Simulation summary

compound & symmetry & functional & remark & enthalpy of formation [eV/atom] \\
\hline
Sc$_{9}$Hf$_{2}$Zr & Immm, orthorhombic & vdW-DF-C09 & doubtful: it includes the strain energy of another functional's geometry & 0.07 \\
PtCu$_{3}$Ag$_{2}$ & P$\bar{3}$m1, trigonal & LDA & - & 0.03 \\
KInS & P2$_{1}$/m, monoclinic & r2SCAN+rVV10+SOC & - & -0.91 \\
BaGa$_{4}$ & I4/mmm, tetragonal & MACE-MPA-0 (machine-learned potential) & - & -0.46 \\
Zr4N2SbS & P-6m2 & r2SCAN & - & -1.55 \\
Pt$_{2}$CdZn & P4/mmm, tetragonal & HSE06 & doubtful: it includes the strain energy of another functional's geometry & -0.61 \\
LiCu$_{6}$Ge & P$\bar{6}$m2, hexagonal & r2SCAN+rVV10 & - & -0.01 \\
BaGaBi & P3m1, trigonal & PET-OMAD-S (machine-learned potential) & - & -0.59 \\